Task: estimate the DFT (r2SCAN) result for interstitial H next to interstitial N in wurtzite AlN [P63mc] (charge 0, C1 symmetry, local vibrational mode: the highest of 4, mainly a stretch of N-H).
Answer: proportion of the vibrational mode's kinetic energy localised on the hydrogen of the defect 0.94, proportion of the vibrational mode's kinetic energy localised on the nitrogen of the defect 0.06 and inclination to the c axis of the motion of the hydrogen atom in the defect 85 degrees

Q: What does hybrid DFT (HSE06) give for a regular C-C bond near the interface of SiO2 on the polar faces of 4H-SiC (model 4) (1.1 Å into the 4H-SiC from interface 1, the Si face, (0001), of 4H-SiC against SiO2, at a site bonded to 1 C + 3 Si) (remark: one site in one model; one charge is only metastable; this method missed its lab check)?
A: The 0/-2 trap level above the valence band edge of amorphous SiO2 is 6.55 eV, the thermodynamic transition level (0/-2), energy below the conduction band minimum of amorphous SiO2 is 0.92 eV, the (-1/-2) charge transition level above the VBM of 4H-SiC is 3.71 eV, the -1/-2 transition level below the CBM of 4H-SiC is -0.57 eV, the -1/-2 trap level above the valence band edge of amorphous SiO2 is 6.23 eV and the thermodynamic transition level (-1/-2), energy below the conduction band minimum of amorphous SiO2 is 1.25 eV.

Task: estimate the rev-vdW-DF2 result for solid Sn(PMe3)2Cl4 (molecular crystal, space group P21/c, 2 formula units per primitive cell) (remark: this method missed its lab check on differences between like compounds; probably too high, as the crystal has no thermal expansion or disorder; a very soft mode may overstate the entropy and pressure).
Answer: entropy of sublimation at 298 K and 1 bar 241 J/(mol K)

Q: What does ωB97X-D3(BJ) give for the reactant complex of the gas-phase oxidative addition RhCp + SiH2Cl2 → RhH(SiHCl2)Cp (in the S = 1 spin state)?
A: The net spin population on the first reactant fragment is 1.85.

Task: estimate the scalar-relativistic CCSD(T) result for an isolated pair of neutral Os and Au atoms (lowest electronic state found, relative to the separate atoms) (remark: not checked against measurements; lacks spin-orbit coupling, which matters here).
Answer: interatomic potential at 2.2 Å -0.856 eV and interatomic potential at 2.4 Å -1.639 eV

Q: What does optB88-vdW//rev-vdW-DF2 give for Ni(EtCp)2 adsorbed on Ni-terminated δ-Ni2Si(100) (axes b < a < c) precovered with 22.9 Ni per nm² (supercell area of 1.57 nm²) (remark: the same calculation in rev-vdW-DF2 missed its lab check on clean surfaces)?
A: The energy of adsorption (negative = exothermic) is -2.51 eV and the ΔΔE_ads vs. clean surface (positive = weaker binding) is -0.41 eV.

Task: estimate the r2SCAN+rVV10 result for the etch step *AgF + *F → AgF2(g) (the Ag is an adatom, and takes F from the terrace) on Ag(111) with 3.5 F per nm² on its terrace (1.15 nm² cell).
Answer: Ag-F separation at the saddle point (bond formed in the reaction) 2.45 Å, length of the shortest of 3 scissile Ag-F bonds in the transition-state geometry 2.37 Å, length of the longest of 3 scissile Ag-F bonds in the transition-state geometry 2.44 Å and lower bound on the magnitude of the transition-state imaginary frequency 30 1/cm

Task: estimate the DFT (r2SCAN) result for a substitutional fluorine impurity (F_O) in amorphous In-Ga-Zn-O of composition In:Ga:Zn = 2:2:1 (charge +1, as a fluoride ion, with F bonded to Zn at 2.09 Å, Zn at 2.15 Å, In at 2.17 Å) (remark: a learned potential made the glass).
Answer: highest defect-mode frequency in the harmonic, fixed-host approximation 385 1/cm and net Bader charge of that fluorine atom -0.80 e

Q: What does LAK on r2SCAN geometries give for an In atom (neighbours O at 2.05, 2.12, 2.15, 2.25 and 2.27 Å; nearest metal Zn at 3.01 Å; 2.6 Å from the defect) at an O vacancy (charge +1; the missing O was bonded to 3 In and 1 Zn; nearest metals In at 2.3 Å, Zn at 2.5 Å, In at 2.5 Å, In at 2.6 Å and In at 3.0 Å) in amorphous In-Ga-Zn-O (In:Ga:Zn = 1:3:6) (remark: not checked against measurements; a learned potential made the glass; it may ionize in a larger cell; the isotropic part lacks core polarization; this form is never the stable one in HSE06)?
A: The ¹¹⁵In hyperfine tensor average (Axx + Ayy + Azz)/3 is 318 MHz, the principal value of A(¹¹⁵In) with the smallest magnitude is 309 MHz, the intermediate-magnitude principal value of the ¹¹⁵In hyperfine tensor is 312 MHz and the largest-magnitude principal value of the ¹¹⁵In hyperfine tensor is 332 MHz.

Q: What does r2SCAN+rVV10 give for the etch step (*Si)2(*SiH)GeF + HF(g) + H2O(g) → (*Si)(*SiH)GeF2 + *SiH + H2O(g) (HF breaking the Ge-Si back bond, with H2O as the proton's relay; Ge in place of the reacting Si atom) on Si(100)-(2×1), with one H on each dimer atom (1.18 nm² cell)?
A: The ZPE correction to the activation energy from the adsorbed state is -0.14 eV, the ZPE correction to ETS (referenced to separated reactants) is 0.03 eV, the zero-point energy correction to the co-adsorption energy of the reactant pair before reaction is 0.17 eV and the change in zero-point energy from the separated reactants to the separated products is 0.01 eV.

Q: What does one-shot HSE06 on r2SCAN+rVV10 orbitals and geometries give for a cubic ZnO (100) slab model (rock salt, Fm-3m, 8 cation layers, no substrate) (uncovered surfaces) (remark: not checked against measurements; the k-mesh can miss a band edge)?
A: The energy from the valence band maximum to the vacuum level (average of both surfaces) is 6.20 eV, the electron affinity χ (two-surface average) is 3.63 eV and the calculated E_gap (counting any surface states) is 2.57 eV.

Task: estimate the r2SCAN on r2SCAN+rVV10 geometries result for a Si atom (bonded to 2 N and 2 C) of intact adsorbed SiMe2(NMe2)2 on am-InGaZnO4 with a surface OH concentration of 6.9 per nm² (adsorbed at a surface density of 0.86 × 10¹⁴ per cm²) (remark: one small patch, and a learned potential made the glass; the surface is metastable, as it has a lower form; a bond of the surface opens).
Answer: Bader atomic charge q(Si) in the electronic ground state 2.90 e, Q_Bader of Si (final state, incl. core-hole charge) 2.33 e and core-hole-induced increase in the adsorbate's Bader electron count (overestimates CT) 0.12

Task: estimate the LC-ωPBE-D3(BJ)/SMD//B3LYP-D4 result for the aqueous cleavage of the Si-C bond of SiF3-CH(SiH3)2 (a cluster model of SiC or SiCO) by HF (3 further explicit waters, etchant at 1 mol/L, associative path) (remark: this method missed its lab check; the change with temperature is unreliable).
Answer: log10 of the reaction rate per bond in 1/s from the Eyring equation at 80 °C with 1 M etchant -10.7

Task: estimate the RPBE on rescaled PBEsol geometries result for the step edge parallel to [1-10] between (110) terraces of WSi2 (C11b structure, unreconstructed, one layer high, from the vicinal (3 3 -2) surface with terraces 11.7 Å wide, lowest-energy edge termination in PBEsol at midway chemical potentials, whose least coordinated atom is Si with 5 neighbours, with 1 more Si atom per period than the crystal and its terraces would have) (remark: the same calculation in r2SCAN+rVV10 missed its lab check; not converged with the slab's thickness or the k-mesh; the unreconstructed terrace may be unstable against steps).
Answer: step energy per repeat unit at the midpoint of the pure-element chemical potential limits -105 meV, ledge energy per unit length at the centre of the chemical potential window set by the pure elements -22.9 meV/Å, step energy per repeat unit under W-rich conditions (Δμ_W = 0 relative to elemental W) 126 meV and step energy per repeat unit under Si-rich conditions (Δμ_Si = 0 relative to elemental Si) -336 meV

Q: What does HSE06-D3(BJ)//r2SCAN+rVV10 give for the reaction O-H* + Hf(OtBu)4 → O-Hf(OtBu)3* + tBuOH (Hf(OtBu)4 = tetrakis(tert-butoxo)hafnium) on amorphous HfO2 film surface with an areal OH density of 6.7/nm² (surface cell area 2.39 nm²) (remark: not checked against measurements; includes a surface proton's move; one patch of a glass that a learned potential made)?
A: The final-state energy with products adsorbed, relative to reactants at infinite separation is -2.33 eV, the overall energy change of reaction from isolated reactants to isolated products is -1.52 eV and the reaction energy for desorption of the gaseous product is 0.81 eV.

Q: What does DFT (LDA) give for a rutile-type TiO2–GeO2 superlattice with (001) interfaces (period of 2 + 1 cation planes, relaxed to zero stress) (remark: not checked against measurements)?
A: The energy above the phase-separated mixture of 0.667 rutile TiO2 and 0.333 rutile GeO2 is 76.8 meV per formula unit.

Task: estimate the PBE0-D3(BJ)//ωB97X-D3(BJ) result for the gas-phase dissociative ionization e⁻ + PH2(NEt2) → PH2 + NEt2⁺ (rearranged) + 2 e⁻ (remark: not checked against measurements).
Answer: thermochemical onset at 0 K 7.78 eV

Q: What does r2SCAN-D4//ωB97X-D3(BJ) give for the electron-induced heterolysis SiH2(SH) → SiH2⁺ + SH⁻ in the gas phase (remark: not checked against measurements)?
A: The thermochemical onset at 0 K is 9.83 eV.

Task: estimate the DLPNO-CCSD(T)/CBS//B3LYP-D4 plus ωB97M-V/SMD solvation result for the cleavage of the Si–N bond of the silicon nitride cluster model Si(NHSiH3)3-NH2 by HF in aqueous solution (plus 3 explicit H2O, etchant conc. 1 M, proceeding associatively) (remark: this method missed its lab check; the change with temperature is unreliable; ωB97M-V's Si-N barriers are far below those from measured etch rates).
Answer: log10 of the reaction rate per bond in 1/s from the Eyring equation at 80 °C with 1 M etchant 7.9

Task: estimate the HISS result for an O vacancy with added 2 H near the interface of amorphous Al2O3 on amorphous In3GaZn2O8 (5.2 Å into the amorphous Al2O3 from interface 1) (remark: one site in one model; not checked against measurements).
Answer: total energy gain from adding 2 free H atoms, charge state +1 throughout 3.89 eV and total energy gain from adding 2 free H atoms, charge state 0 throughout 5.65 eV

Task: estimate the PBE0-D3(BJ)//ωB97X-D3(BJ) result for the polar dissociation of an isolated RhO2 molecule to RhO⁺ and O⁻ by electron impact (remark: not checked against measurements).
Answer: thermochemical onset at 0 K 11.29 eV

Q: What does scalar-relativistic r2SCAN give for a two-atom system of uncharged Na and Hf in free space (minimum-energy electronic state among those found)?
A: The splitting between the two lowest-energy electron configurations found (R = 2.2 Å) is 0.30 eV, the splitting between the two lowest-energy electron configurations found (R = 2.4 Å) is 0.23 eV, the splitting between the two lowest-energy electron configurations found (R = 2.6 Å) is 0.06 eV and the splitting between the two lowest-energy electron configurations found (R = 2.8 Å) is 0.02 eV.

Task: estimate the ωB97M-V/C-PCM//B3LYP-D4 with no outer waters result for the formation of [ZrCl6]²⁻ from [ZrCl5(H2O)]⁻ and Cl⁻ with loss of H2O in aqueous solution (remark: the same calculation in ωB97M-V/SMD missed its lab check).
Answer: log₁₀ K_bind (25 °C) 3.2

Q: What does DFT-PBEsol give for Mg_i migration in sinoite (Si2N2O) (path: the lowest for long-range travel along one line, charge +2) (remark: not checked against measurements)?
A: The migration energy barrier is 0.62 eV, the volume of migration, defined as +∂Em/∂p is 10.6 Å^3, the ∂Em/∂ε_biax in the (001) plane, tensile strain positive is -120 meV/% and the strain derivative of the migration barrier for uniaxial stress along [100] (tensile strain positive) is 25 meV/%.

Task: estimate the hybrid DFT (HSE06) result for the polar Pca2₁ phase of Hf0.5Zr0.5O2 with 6.25 cat.% La and F on 3.12% of anion sites (relaxed lattice parameters and positions (zero stress), one Hf15Zr15La2O62F2 SQS, no configurational averaging).
Answer: mean static k value at fixed strain 23.5, clamped static relative permittivity along a (long axis) 19.9, static dielectric tensor component ε22 at constant strain 25.3 and clamped static relative permittivity along the polar axis c 25.4

Task: estimate the DFT (r2SCAN) result for a Si dangling bond (backed by two Si and one O) near the interface of Hf0.5Zr0.5O2/SiO2 on Si(001) (0.6 Å into the Si from interface 1, the upper (001) face of Si against SiO2, total charge 0, reaction: Si• + H2 → Si-H + H) (remark: one path at one site in one model; the released atom ends up bonded, not free; the same calculation in HSE06 missed its lab check).
Answer: energy change from the isolated neutral dangling bond and gaseous H2 to the initial state 0.09 eV, transition-state energy relative to the isolated neutral dangling bond and gas-phase H2 0.92 eV, final-state energy relative to the isolated neutral dangling bond and gas-phase H2 0.22 eV and E(separated products) − E(separated reactants) 1.12 eV

Q: What does BEEF-vdW on rev-vdW-DF2 geometries give for an ordered monolayer of the phosphonic acid C11H25O3P (R-PO(OH)2 → RPO3H* + ½ H2, R = undecyl) on clean Cu(100) single-crystal surface (grafting density 3.94 molecules/nm², 1 per simulation cell) (remark: not checked against measurements)?
A: The energy of reaction per attached molecule starting from the unfunctionalised substrate and the gas (negative if downhill) is -1.87 eV and the substrate work function before coating is 4.77 eV.

Q: What does ωB97X-D3(BJ) give for the oxidative addition Ru(CO)3(g) + CH3CH2I(g) → Ru(C2H5)I(CO)3(g)?
A: The q(Ru) (Hirshfeld, reactant 1) is 0.20 e, the bond distance d(C–I) (reactant 2, reacting bond) is 2.13 Å, the MBO(C–I) for the reacting bond in the second reactant is 1.03 and the Hirshfeld stockholder charge on the C atom where the second reactant reacts is -0.08 e.

Q: What does DFT (r2SCAN) give for an O atom (bonded to 1 In and 2 Ga at 1.86 to 2.17 Å) in non-crystalline In-Ga oxide of metal composition In:Ga = 1:2 (pristine structure from quench run 1) (remark: such values missed their lab check; a learned potential made the glass)?
A: The ¹⁷O C_Q is -4.42 MHz and the electric-field-gradient (EFG) asymmetry η is 0.64.

Task: estimate the ωB97X-D3(BJ) result for gaseous Ga(SiCl3)Cl2⁻ (doublet, anion of: dichloro(trichlorosilyl)gallium).
Answer: q_Hirshfeld(Ga) 0.08 e, Hirshfeld charge on the trichlorosilyl ligand -0.37 e, partial charge (Hirshfeld) per terminal Cl on the central Ga -0.35 e, Hirshfeld spin density on Ga 0.65, Hirshfeld spin population on the trichlorosilyl ligand 0.19 and Hirshfeld spin population per terminal Cl on the central Ga 0.08

Task: estimate the LAK on r2SCAN geometries result for an O atom (bonded to 1 In and 2 Ga at 1.83 to 2.23 Å) in non-crystalline In-Ga oxide of metal composition In:Ga = 1:5 (pristine structure from quench run 2) (remark: such values missed their lab check; a learned potential made the glass).
Answer: ¹⁷O C_Q 4.37 MHz

Task: estimate the ωB97X-D3(BJ) result for the gas-phase reaction SiCl(CH3)3 + HCl → SiCl2(CH3)2 + CH4.
Answer: Δ‡S at 298 K and 1 bar (singlet PES, referenced to separated reactants) -144.6 J/(mol K) and change in zero-point energy on going from the free reactants to the singlet transition state 6.9 kJ/mol